Calculated properties

According to LAK on r2SCAN geometries, an O atom (neighbours Ga at 1.85 Å (which has 4 O), Ga at 1.90 Å (4 O), Ga at 1.91 Å (5 O); 2.31 Å from the defect) at an O vacancy with one H 2.1 Å away (charge -1; as H on metal; the missing O was bonded to 3 Ga; the metals nearest to the vacant site are Ga at 1.5 Å, Ga at 1.7 Å, Ga at 2.5 Å, Ga at 3.5 Å and Zn at 3.5 Å) in a-Ga-Zn-O (cation ratio Ga:Zn = 5:1) (remark: such values missed their lab check; a learned potential made the glass; metals trap two of the electrons) has a quadrupole coupling C_Q of ¹⁷O of 4.58 MHz and a field-gradient asymmetry η of 0.09.

According to r2SCAN meta-GGA, an O atom (bonded to 2 In and 2 Zn at 1.97 to 2.18 Å) in a-In-Zn-O (cation ratio In:Zn = 2:1) (defect-free, quenched sample 8) (remark: such values missed their lab check; a learned potential made the glass) has a quadrupole coupling C_Q of ¹⁷O of 1.58 MHz and a field-gradient asymmetry η of 0.56.

At the r2SCAN meta-GGA level, an O atom (bonded to 1 In and 2 Ga at 1.85 to 2.12 Å) in amorphous In-Ga oxide (In:Ga = 1:5) (defect-free, quenched sample 7) (remark: such values missed their lab check; a learned potential made the glass) shows a quadrupole coupling C_Q of ¹⁷O of 5.67 MHz and a field-gradient asymmetry η of 0.40.

According to HSE06 on r2SCAN geometries, an O atom (bonded to 1 In, 1 Ga and 1 Zn; 2.64 Å from the defect) at an O vacancy (charge 0; the missing O was bonded to 1 In, 1 Ga and 1 Zn; nearest metals Ga at 1.4 Å, Zn at 1.6 Å, In at 2.1 Å, Zn at 3.3 Å and Zn at 3.4 Å) in amorphous oxide with a metal composition of In:Ga:Zn = 5:1:3 (remark: such values missed their lab check; a learned potential made the glass) has a quadrupole coupling C_Q of ¹⁷O of 4.24 MHz.

According to r2SCAN meta-GGA, an O atom (bonded to 4 Zn at 1.90 to 1.98 Å) in a-Ga-Zn-O (cation ratio Ga:Zn = 1:1) (defect-free, quenched sample 4) (remark: such values missed their lab check; a learned potential made the glass) has a quadrupole coupling C_Q of ¹⁷O of -1.34 MHz and a field-gradient asymmetry η of 0.68.

At the r2SCAN meta-GGA level, an O atom (bonded to 2 In and 2 Ga; 3.25 Å from the defect) at an O vacancy holding one H (charge -1; as H on metal; the missing O was bonded to 1 In, 1 Ga and 1 Zn; nearest metals In at 1.9 Å, Ga at 2.0 Å, Zn at 2.4 Å, In at 2.5 Å and Ga at 3.0 Å) in amorphous In-Ga-Zn oxide (In:Ga:Zn = 3:2:1) (remark: such values missed their lab check; a learned potential made the glass; it may ionize in a larger cell; metals trap two of the electrons, and in HSE06 such forms are almost never as stable as charge +1; includes a lasting rearrangement of the glass; the sign means little, as η is near 1) shows a quadrupole coupling C_Q of ¹⁷O of -2.29 MHz and a field-gradient asymmetry η of 0.91.

At the LAK on r2SCAN geometries level, an O atom (bonded to 1 In, 1 Ga and 1 Zn; 3.94 Å from the defect) at an O vacancy with two H 2.2 and 4.7 Å away (charge +2; as one H on metal and a hydroxyl; the missing O was bonded to 2 In, 1 Ga and 1 Zn; the metals nearest to the vacant site are Zn at 2.0 Å, Ga at 2.1 Å, In at 2.5 Å, In at 2.9 Å and Ga at 3.2 Å) in amorphous In-Ga-Zn oxide (In:Ga:Zn = 1:2:1) (remark: such values missed their lab check; a learned potential made the glass) shows a quadrupole coupling C_Q of ¹⁷O of 4.41 MHz.

According to r2SCAN meta-GGA, an O atom (bonded to 1 In, 2 Ga and 1 Zn at 1.89 to 2.17 Å) in amorphous phase of InGaZnO4 (3 K/ps quench) (defect-free, quenched sample 6) (remark: such values missed their lab check; a learned potential made the glass) has a quadrupole coupling C_Q of ¹⁷O of 2.99 MHz and a field-gradient asymmetry η of 0.47.

According to HSE06 on r2SCAN geometries, an O atom (bonded to 2 In and 1 Ga; 2.91 Å from the defect) at interstitial H (charge -1; as H on metal; nearest metals In at 1.8 Å, In at 2.0 Å, Ga at 2.4 Å, Ga at 3.3 Å and Ga at 3.6 Å) in a-In-Ga-O (cation ratio In:Ga = 2:1) (remark: such values missed their lab check; a learned potential made the glass; usually not the lowest form at this charge) has a quadrupole coupling C_Q of ¹⁷O of 5.65 MHz.

At the LAK on r2SCAN geometries level, an O atom (bonded to 1 Ga and 2 Zn; 2.71 Å from the defect) at an O vacancy with one H 2.3 Å away (charge -1; as H on metal; the missing O was bonded to 2 Ga and 1 Zn; the metals nearest to the vacant site are Ga at 1.6 Å, Ga at 1.8 Å, Zn at 2.5 Å, Zn at 2.9 Å and Zn at 3.3 Å) in a-Ga-Zn-O (cation ratio Ga:Zn = 1:5) (remark: such values missed their lab check; a learned potential made the glass; metals trap two of the electrons, and in HSE06 such forms are almost never as stable as charge +1) shows a quadrupole coupling C_Q of ¹⁷O of 5.09 MHz.

At the LAK on r2SCAN geometries level, an O atom (bonded to 1 In and 3 Zn; 3.09 Å from the defect) at an O vacancy (charge 0; the missing O was bonded to 2 In and 1 Zn; nearest metals Zn at 1.6 Å, In at 1.7 Å, In at 1.8 Å, In at 3.3 Å and Zn at 3.6 Å) in amorphous In-Zn oxide (In:Zn = 1:2) (remark: such values missed their lab check; a learned potential made the glass) shows a quadrupole coupling C_Q of ¹⁷O of -2.33 MHz.

At the LAK on r2SCAN geometries level, an O atom (bonded to 1 Ga and 3 Zn; 3.25 Å from the defect) at an O vacancy (charge 0; the missing O was bonded to 2 Ga and 2 Zn; nearest metals Ga at 1.5 Å, Zn at 1.6 Å, Zn at 2.3 Å, Ga at 2.7 Å and Ga at 3.5 Å) in amorphous In-Ga-Zn oxide (In:Ga:Zn = 1:3:6) (remark: such values missed their lab check; a learned potential made the glass) shows a quadrupole coupling C_Q of ¹⁷O of 3.78 MHz.

At the LAK on r2SCAN geometries level, an O atom (bonded to 2 Ga and 2 Zn; to 2 Ga and 1 Zn without the defect; 3.00 Å from the defect) at interstitial H (charge -1; as H on metal; nearest metals Ga at 1.6 Å, Ga at 2.7 Å, Zn at 2.8 Å, Zn at 3.0 Å and Ga at 3.0 Å) in a-Ga-Zn-O (cation ratio Ga:Zn = 2:1) (remark: such values missed their lab check; a learned potential made the glass; usually not the lowest form at this charge; includes a lasting rearrangement of the glass) shows a quadrupole coupling C_Q of ¹⁷O of -1.92 MHz.

At the HSE06 on r2SCAN geometries level, an O atom (bonded to 2 Ga and 1 Zn at 1.85 to 1.86 Å) in amorphous oxide with a metal composition of In:Ga:Zn = 4:1:1 (defect-free, quenched sample 7) (remark: such values missed their lab check; a learned potential made the glass) shows a quadrupole coupling C_Q of ¹⁷O of 5.11 MHz.

At the r2SCAN meta-GGA level, an O atom (bonded to 2 Ga and 1 Zn at 1.82 to 1.90 Å) in a-Ga-Zn-O (cation ratio Ga:Zn = 1:2) (defect-free, quenched sample 3) (remark: such values missed their lab check; a learned potential made the glass) shows a quadrupole coupling C_Q of ¹⁷O of 4.54 MHz and a field-gradient asymmetry η of 0.29.

According to LAK on r2SCAN geometries, an O atom (bonded to 4 In; 3.53 Å from the defect) at interstitial H (charge -1; as a hydroxyl; nearest metals Ga at 2.4 Å, Ga at 2.5 Å, Ga at 2.6 Å, Ga at 2.6 Å and In at 2.8 Å) in a-In-Ga-O (cation ratio In:Ga = 1:2) (remark: such values missed their lab check; a learned potential made the glass; metals trap two of the electrons, and in HSE06 such forms are almost never as stable as charge +1; includes a lasting rearrangement of the glass) has a quadrupole coupling C_Q of ¹⁷O of 3.11 MHz.